At the VASP (PBEsol, Makov-Payne) level, three-coordinated O vacancy next to Sn and Sc dopants in HfO2 (Δμ(O) = −3 eV) (remark: Fermi level 2 eV below the conduction edge) shows a ΔE_form of 1.63 eV.